Compound; Symmetry; System; Method; Remark; Result
Ga4Al2As5N; Pm; -; AM05; -; computed energy gap between occupied and unoccupied states 0.040 eV
Ge3As4; P31c; point defect V_Ge[0] (site 2 of 2), 28-atom supercell; MS2; -; computed energy gap between occupied and unoccupied states 0.000 eV
SnMoS4; P-6m2; point defect V_Mo[0], (0001)-oriented, in-plane biaxial strain of +2.4%, supercell size 24 atoms; HSE06; doubtful: the moment doesn't fit the electron count, so bands are partly filled on this k-mesh; "computed energy gap between occupied and unoccupied states 0.000 eV; total magnetic moment per cell 1.5 Bohr magnetons; largest local magnetic moment (spin contribution) 0.192 Bohr magnetons"
ordered Sn0.75Si0.25O2; R-3; point defect Cl_O (next to 3 Sn), 1-in-16 replacement; optB88-vdW; -; computed energy gap between occupied and unoccupied states 0.000 eV
gamma-InSe; R3m; point defect P_Se (site 1 of 2), 1-in-14 replacement; LDA; -; computed energy gap between occupied and unoccupied states 0.000 eV
CuPt-ordered InGaSb2; R3m; neutral Ga-on-Sb antisite (next to 1 Ga and 3 In), 28-atom cell; revPBE+D3(BJ); -; computed energy gap between occupied and unoccupied states 0.000 eV
ordered Ga0.875Al0.125N; Cm; point defect C_N (site 2 of 8), 12.5% C-doped; PBE; -; computed energy gap between occupied and unoccupied states 0.000 eV
cubic InN; -; point defect V_In[0], 32-atom supercell; r2SCAN; -; computed energy gap between occupied and unoccupied states 0.000 eV
Mo4S4SeTe3; P3m1; neutral Te vacancy (site 2 of 3), 36-atom cell; r2SCAN; -; computed energy gap between occupied and unoccupied states 0.024 eV
ScAlO3; R32; neutral O vacancy (next to 2 Al), 40-atom cell; B3LYP; -; computed energy gap between occupied and unoccupied states 3.259 eV
Ag2ZnSnTe4; I-4; Sb substituting for Sn, 1 in 4; PBEsol; -; computed energy gap between occupied and unoccupied states 0.000 eV
CdZnC4N4S4; I-4; point defect V_N[0], 28-atom supercell; HSE06@PBE; -; "computed energy gap between occupied and unoccupied states 1.906 eV; total magnetic moment per cell 1 Bohr magnetons; largest local magnetic moment (spin contribution) 0.225 Bohr magnetons"
BiIr2NbS8; -; freestanding sheet; PBEsol; -; computed energy gap between occupied and unoccupied states 0.184 eV
In2GaAlAs4; R3m; neutral Al vacancy, 32-atom cell; PBEsol; -; computed energy gap between occupied and unoccupied states 0.000 eV
Ge2BiSbTe5; Cm; -; optB86b-vdW; -; computed energy gap between occupied and unoccupied states 0.070 eV
InGaSeTe; P3m1; point defect V_Se[0] (next to 3 Ga), 32-atom supercell; PBE+D3(BJ); -; computed energy gap between occupied and unoccupied states 0.097 eV